Simulation summary

compound  case  method  remark  initial-state In 1s core-level binding energy shift relative to the In average in the defect-free film [eV]  initial-state ΔBE(In 1s) vs. the same atom without the defect [eV]
amorphous indium-gallium oxide (2:1 In:Ga)  In atom (bonded to 5 O and 1 H; to 6 O without the defect; 2.23 Å from the defect) at an O vacancy holding one H (charge +1; as H on metal; the missing O was bonded to 2 In and 1 Ga; nearest metals Ga at 2.0 Å, In at 2.1 Å, In at 2.2 Å, In at 3.4 Å and In at 3.6 Å)  DFT-r2SCAN  not checked against measurements; a learned potential made the glass; includes a lasting rearrangement of the glass; without the cell's charged background, about 0.2 eV higher per unit of positive charge; with the core hole its sign may differ  0.28  0.09
amorphous indium-gallium oxide (3:1 In:Ga)  In atom (bonded to 6 O; 3.46 Å from the defect) at interstitial H (charge -1; as H on metal; nearest metals In at 1.7 Å, In at 2.0 Å, In at 3.0 Å, In at 3.3 Å and In at 3.4 Å)  DFT-r2SCAN  not checked against measurements; a learned potential made the glass; usually not the lowest form at this charge; without the cell's charged background, about 0.2 eV higher per unit of positive charge; with the core hole its sign may differ  -0.28  0.04
amorphous In-Zn oxide (In:Zn = 2:1)  In atom (bonded to 6 O; 3.16 Å from the defect) at interstitial H (charge -1; as H on metal; nearest metals In at 1.8 Å, In at 1.9 Å, Zn at 2.6 Å, In at 3.2 Å and Zn at 3.5 Å)  DFT-r2SCAN  not checked against measurements; a learned potential made the glass; usually not the lowest form at this charge; without the cell's charged background, about 0.2 eV higher per unit of positive charge; with the core hole its sign may differ  -0.55  -0.29
amorphous In-Ga-Zn oxide (In:Ga:Zn = 4:1:1)  In atom (with a share of the trapped electrons; neighbours O at 2.11, 2.12, 2.17 and 2.17 Å; nearest metal In at 2.94 Å; 1.87 Å from the defect) at an O vacancy (charge 0; the missing O was bonded to 2 In and 1 Ga; nearest metals In at 1.3 Å, In at 1.9 Å, Ga at 2.6 Å, Zn at 3.1 Å and In at 3.9 Å)  DFT-r2SCAN  not checked against measurements; a learned potential made the glass; with the core hole its sign may differ  0.03  0.38
amorphous indium-zinc oxide (5:1 In:Zn)  In atom (bonded to 6 O; 2.97 Å from the defect) at interstitial H (charge -1; as a hydroxyl; nearest metals Zn at 2.4 Å, In at 2.6 Å, In at 2.9 Å, In at 3.0 Å and In at 3.0 Å)  DFT-r2SCAN  not checked against measurements; a learned potential made the glass; the structure isn't a minimum in HSE06; it may ionize in a larger cell; metals trap two of the electrons, and in HSE06 such forms are almost never as stable as charge +1; includes a lasting rearrangement of the glass; without the cell's charged background, about 0.2 eV higher per unit of positive charge; with the core hole its sign may differ  0.06  -0.04
amorphous In-Ga-Zn-O (In:Ga:Zn = 2:1:3)  In atom (bonded to 5 O; 3.56 Å from the defect) at an O vacancy with two H 3.6 and 3.9 Å away (charge +2; as one H on metal and a hydroxyl; the missing O was bonded to 1 In and 3 Zn; the metals nearest to the vacant site are Zn at 1.7 Å, Zn at 2.2 Å, Zn at 2.2 Å, In at 2.5 Å and Zn at 3.0 Å)  DFT-r2SCAN  not checked against measurements; a learned potential made the glass; without the cell's charged background, about 0.2 eV higher per unit of positive charge; with the core hole its sign may differ  -0.17  0.05
amorphous In-Ga-Zn-O (In:Ga:Zn = 1:4:1)  In atom (bonded to 5 O; 3.83 Å from the defect) at an O vacancy holding one H (charge -1; as H on metal; the missing O was bonded to 3 Ga; nearest metals Ga at 1.7 Å, Ga at 1.7 Å, Ga at 1.7 Å, Ga at 3.5 Å and Ga at 3.7 Å)  DFT-r2SCAN  not checked against measurements; a learned potential made the glass; metals trap two of the electrons, and in HSE06 such forms are almost never as stable as charge +1; without the cell's charged background, about 0.2 eV higher per unit of positive charge; with the core hole its sign may differ  -0.33  0.00
amorphous In-Ga oxide (In:Ga = 1:1)  In atom (neighbours O at 2.01, 2.07, 2.13, 2.15 and 2.30 Å; nearest metal Ga at 3.03 Å; 2.38 Å from the defect) at an O vacancy (charge +2; the missing O was bonded to 3 In and 1 Ga; nearest metals In at 2.4 Å, In at 2.5 Å, Ga at 2.7 Å, In at 2.7 Å and Ga at 3.2 Å)  DFT-r2SCAN  not checked against measurements; a learned potential made the glass; the structure isn't a minimum in HSE06; without the cell's charged background, about 0.2 eV higher per unit of positive charge; with the core hole its sign may differ  0.25  0.64
In2O3 in the amorphous state  In atom (bonded to 6 O; 3.62 Å from the defect) at two interstitial H from a split H2 (charge 0; as one H on metal and a hydroxyl; the metals nearest to either H are In at 1.9 Å, In at 2.1 Å, In at 2.6 Å, In at 2.6 Å and In at 3.1 Å)  DFT-r2SCAN  not checked against measurements; a learned potential made the glass; includes a lasting rearrangement of the glass; with the core hole its sign may differ  -0.22  -0.11
amorphous In-Ga-Zn-O (In:Ga:Zn = 5:1:6)  In atom (bonded to 6 O; 3.24 Å from the defect) at an O vacancy with one H 3.3 Å away (charge -1; as H on metal; the missing O was bonded to 2 In and 2 Zn; the metals nearest to the vacant site are In at 1.6 Å, Zn at 1.8 Å, Zn at 2.0 Å, Zn at 2.3 Å and Zn at 3.6 Å)  DFT-r2SCAN  not checked against measurements; a learned potential made the glass; it may ionize in a larger cell; metals trap two of the electrons, and in HSE06 such forms are almost never as stable as charge +1; without the cell's charged background, about 0.2 eV higher per unit of positive charge; with the core hole its sign may differ  -0.31  -0.10
amorphous In-Ga-Zn-O (In:Ga:Zn = 10:1:1)  In atom (bonded to 6 O; 3.95 Å from the defect) at an O vacancy holding two H (charge 0; as two H on metals; the missing O was bonded to 2 In and 1 Ga; nearest metals In at 1.8 Å, In at 2.1 Å, Ga at 2.9 Å, In at 3.2 Å and In at 3.5 Å)  DFT-r2SCAN  not checked against measurements; a learned potential made the glass; with the core hole its sign may differ  0.29  0.10
amorphous In-Ga-Zn-O (In:Ga:Zn = 2:1:2)  In atom (bonded to 5 O and 1 H; to 6 O without the defect; 1.97 Å from the defect) at an O vacancy holding one H (charge +1; as H on metal; the missing O was bonded to 2 In and 1 Zn; nearest metals In at 2.0 Å, Zn at 2.1 Å, In at 2.1 Å, Zn at 2.9 Å and Ga at 3.6 Å)  DFT-r2SCAN  not checked against measurements; a learned potential made the glass; without the cell's charged background, about 0.2 eV higher per unit of positive charge; with the core hole its sign may differ  0.17  0.74